Computed values

At the DFT (PBEsol) level, Ruddlesden-Popper Sr4Ti3O10 ((001) film clamped to the lattice of SrRuO3, space group Cmc21, the ideal Ruddlesden-Popper cell's axes a ≤ b, single domain at 0 K and fixed strain) (remark: the same calculation in r2SCAN+rVV10 missed its lab check; functionals disagree on whether it's polar; the cell is polar, so this may be a frozen ferroelectric's response; its symmetry isn't settled) shows a large-signal ε$_r$ (E ⊥ film plane, ±1 MV/cm) of 38.4, an out-of-plane ΔP at 1 MV/cm of 3.31 μC/cm² and an out-of-plane energy storage density at 1 MV/cm of 1.65 J/cm³.

According to PBEsol ΔSCF on r2SCAN+rVV10 geometries, a C atom (in C4H10AlO; bonded to 3 H and Al) of reacted AlMe2(OiPr) (split into C4H10AlFO (with F from the slab, on F) and CH3 (on Si)) on β-Si3N4(0001) with 6.0 F and 6.0 NH per nm² (θ = 0.67 nm⁻²) (remark: its lab check passed, but had no case like this; other products may be lower) has an E$_B$(C 1s) (adsorbate-free surface E$_{vac}$ = 0, calibrated to one experimental line) of 288.92 eV.

At the one-shot HSE06 on r2SCAN+rVV10 orbitals and geometries level, a Pca2_1 HfO$_2$ (011) slab in vacuum (4 cation layers) (c as the polar axis, 1 O²⁻ taken from the negative surface and placed on the positive one per 1×2 cell of area 74 Å², polarity that of the as-cut slab) (remark: not checked against measurements; the film left that phase as it relaxed, and what it became depends on the search) shows a slab energy in excess of the bulk crystal divided by the total area of both surfaces of 1.426 J/m^2, an energy above the bulk monoclinic (P21/c) polymorph of 898.3 meV per cation and an energy change ΔE on adding charges to the faces of the bare film, per pair (negative if exothermic) of -2.711 eV.

According to transition-state theory with Eckart tunneling on ωB97M-V//ωB97X-D3(BJ), the gas-phase reaction Hf(CH3)2Cp2 + SiH(OSiH3)3 → Hf(Si(OSiH3)3)(CH3)2Cp + CpH (second reactant: a molecular model of a hydride; surface modeled: silica) (remark: not checked against measurements) has a log10 of the ratio of reaction rate to collision rate at 100 °C in the high-pressure limit of -41.4, a log10 of the ratio of reaction rate to collision rate at 200 °C in the high-pressure limit of -34.4, a log10 of the ratio of reaction rate to collision rate at 300 °C in the high-pressure limit of -29.9 and a log10 of the ratio of reaction rate to collision rate at 400 °C in the high-pressure limit of -26.6.

According to B2GP-PLYP-D3(BJ)//ωB97X-D3(BJ), gaseous PtF⁻ (singlet, anion of: platinum monofluoride) has a ΔE$_{elec}$(triplet − singlet) of 0.40 eV.

According to DFT (PBEsol), rutile TiO2 with 1 La for Ti and 1 F for O in 8 formula units (lowest arrangement found, stress-free, space group P1, the ideal rutile cell's axes a ≤ b) (remark: the same calculation in PBEsol on the r2SCAN+rVV10 structure missed its lab check; the rutile cell is partly reconstructed) has an electronic contribution to the permittivity along a of 5.43, an ε$_∞$ along b of 5.40 and a cc component of the high-frequency dielectric tensor ε$_∞$ of 6.25.

According to HSE06 hybrid DFT, wurtzite Al0.75Sc0.25N with Gd on 16.7% of the cation sites (stress-free, one quasi-random Al28Sc12Gd8N48 cell) (remark: this method missed its lab check; 4f levels left out) has a calculated bandgap (counting any defect levels) of 4.0 eV.

According to r2SCAN+rVV10, the reaction AlI2* + F* + SiI4(g) → AlI3* + SiFI3(g) at a top Al atom (originally bonded to 4 F and 2 O) on amorphous AlOF model (reconstructed surface, 1.39 nm² cell) (remark: not checked against measurements; a state may be metastable; one site of one small amorphous model) has a reaction energy of ligand uptake of 1.08 eV.

According to r2SCAN ΔSCF on r2SCAN+rVV10 geometries, a C atom (bonded to 2 C and N) of intact adsorbed aniline on bare (111)-oriented aluminum surface (θ = 0.91 nm⁻²) (remark: its lab check passed, but had no case like this) has a BE(C 1s) relative to the Fermi edge with single-line experimental calibration of 286.12 eV.

According to HSE06 hybrid DFT, a substitutional P impurity at the W site in 2H-tungsten(IV) selenide (remark: this method missed its lab check) has a transition level ε(0/-) measured from the VBM of 0.51 eV and a transition level ε(0/-) measured down from the CBM of 1.01 eV.

According to PBE0-D3(BJ)//ωB97X-D3(BJ), the gas-phase ion-pair formation e⁻ + ZnEt(CF3) → ZnEt⁺ + CF3⁻ + e⁻ (remark: not checked against measurements) has a minimum energy thermochemically required for the reaction at 0 K of 8.45 eV.

According to r2SCAN on r2SCAN+rVV10 geometries, an O atom (in C5HF6O2, which has no bond to the surface; bonded to C; accepting an H bond from O; one of 2 alike) of reacted hexafluoroacetylacetone (enol) (split into C5HF6O2 (with no bond to the surface) and H (on N)) on amorphous Si2N2O with 1.7 NH2, 3.4 OH and 3.4 NH per nm² (θ = 0.85 nm⁻²) (remark: one small patch, and a learned potential made the glass; the surface is metastable, as it has a lower form; other products may be lower) has a Bader charge on O in the ground state of -1.20 e, a net Bader charge of the core-ionized oxygen atom, core-hole charge included of -0.72 e, a screening electrons gained by the adsorbate with the core hole (Bader count, which overstates charge transfer) of 0.09 and a CLS_max − CLS_min for O 1s over like atoms (initial state) of 0.16 eV.

At the a collision-limit estimate on PBE0-D3(BJ) level, the gas-phase reaction TaHCl4 → TaHCl3 + Cl (remark: not checked against measurements) shows a log₁₀ of the upper-bound high-pressure-limit rate coefficient in s⁻¹ at 200 °C of -25.1, a log₁₀ of the upper-bound high-pressure-limit rate coefficient in s⁻¹ at 300 °C of -17.7 and a log₁₀ of the upper-bound high-pressure-limit rate coefficient in s⁻¹ at 400 °C of -12.5.

At the HSE06 hybrid DFT level, interstitial Ti in In$_4$AsP$_3$ (space group P$\bar{4}$3m) (ordered alloy) (remark: a lower state may be missing; this method missed its lab check on levels) shows a ZPL of the conduction-band-to-defect transition (initial charge state +3) of 0.72 eV, a reorganisation energy λ for electron capture by a centre of charge +3 of 0.15 eV, a mean phonon energy of the q → q − 1 electron-capture transition with q = +3 of 31 meV, a lower bound to the Huang-Rhys S factor for electron capture at a centre in charge state +3 of 4.8, a classical electron capture barrier ΔE$_b$ (initial charge +3) of 0.54 eV and a PL band maximum ħω_max for radiative capture of a CBM electron in charge state +3 of 0.57 eV.

At the PBE0-D3(BJ)/SMD//B3LYP-D4 level, the aqueous reaction HCl + [Si(OH)3(OGa(OH)3)]⁻ → Si(OH)4 + [GaCl(OH)3]⁻ (undissociated molecules at 1 mol/L in pure water, no explicit solvent) (remark: checked against only a few measurements) shows a ΔG of reaction (25 °C) of -61.1 kJ mol⁻¹.

According to transition-state theory on HSE06-D3(BJ)//r2SCAN+rVV10 with a ωB97M-V cluster correction, the etch step (*Ge)2(*SiF)SiF + HF(g) → (*Ge)(*SiF)SiF2 + *GeH (HF breaking the Si-Ge back bond; Ge in place of two of the site's Si neighbours) on F/Si(100)-(2×1) with F-Si-Si-F dimers (periodic slab with a lateral area of 1.18 nm²) (remark: r2SCAN+rVV10 missed its lab check on barriers) has a log base 10 of the number of barrier crossings per second per open site from the gas at 25 °C and 1 Torr of -17.9, a log base 10 of the number of barrier crossings per second per open site from the gas at 250 °C and 1 Torr of -9.0, a log base 10 of the number of barrier crossings per second per open site from the gas at 600 °C and 1 Torr of -4.2, a base-10 logarithm of the first-order rate constant in s⁻¹ for reaction of the adsorbed reactant at 25 °C of -13.6, a base-10 logarithm of the first-order rate constant in s⁻¹ for reaction of the adsorbed reactant at 250 °C of -2.7 and a base-10 logarithm of the first-order rate constant in s⁻¹ for reaction of the adsorbed reactant at 600 °C of 3.1.